Calculations on Ti2SnP (R3m) with r²SCAN yield a ρλ along the worst axis of 29.0 ×10⁻¹⁶ Ω m².